DFT results

crystal	case	functional	remark	result
hydroxylated α-cristobalite SiO$_2$(101) with 4.9 single silanols per nm²	reaction OH* + CF3COOH → O2CCF3* + H2O (surface group's replacement), 1.63 nm² surface cell	ωB97M-V//r2SCAN+rVV10	not checked against measurements	E$_{ads}$ of the unreacted molecule (negative = bound) -0.85 eV; reaction energy ΔE, separated reactants → separated products 0.08 eV; reaction energy at the most stable site found, from separated reactants to separated products -0.01 eV; E(adsorbed products) − E(separated reactants), before desorption -0.45 eV; energy needed to release the adsorbed product into the gas phase 0.53 eV
MoCl$_5$ adsorbed on O-precovered Mo(110) with 6.2 O atoms per nm²	surface cell area 1.12 nm²	r2SCAN+rVV10//rev-vdW-DF2	the same calculation in rev-vdW-DF2 missed its lab check on clean surfaces; the layer rearranges into a higher form than its reference, and a lower one may exist; it may split as it lands; an adsorbed state may be short-lived	adsorption energy penalty vs. the clean surface (positive = weaker binding) 1.10 eV
bare W(110)	Si2Cl6 adsorbed on a full inhibitor layer of (dimethylamino)trimethylsilane (bound by SiMe3(NMe2) → SiC5H14N* + ½ H2; 2.0 per nm²), 1.48 nm² cell	transition-state theory on optB88-vdW//r2SCAN+rVV10	not checked against measurements; it binds more strongly between the inhibitors; with estimated vibrations	log10 of the first-order rate constant for molecular desorption in s⁻¹ at 250 °C 11.7; log10 of the first-order rate constant for molecular desorption in s⁻¹ at 400 °C 12.9
a-Si$_3$N$_4$ with an areal density of 4.3 per nm² for NH$_2$ and 4.3 per nm² for NH	reaction N-H* + Ru(PhEt)(Et-chd) → N-Ru(Et-chd)(PhEt·H)* (Ru(PhEt)(Et-chd) = (1-ethyl-1,4-cyclohexadiene)(ethylbenzene)ruthenium) at a full inhibitor layer of acetylacetone (enol) (bound by Hacac + NH2* → C5H7O2* + NH3; 3.4 per nm²), less one molecule per cell,, 10 Pa gas pressure, 1.16 nm² cell	transition-state theory on HSE06-D3(BJ)//r2SCAN+rVV10	not checked against measurements; a higher saddle may lie on the way; its edge-sharing tetrahedra may be unusually reactive; one patch of a glass that a learned potential made; the product can fall back, so it assumes a further step that takes 1 s; the slab has a lower form; with estimated vibrations	log10 of the net turnover frequency in s⁻¹ at 150 °C, neglecting competing reactions -40.8; log10 of the net turnover frequency in s⁻¹ at 250 °C, neglecting competing reactions -36.0; log10 of the net turnover frequency in s⁻¹ at 350 °C, neglecting competing reactions -32.7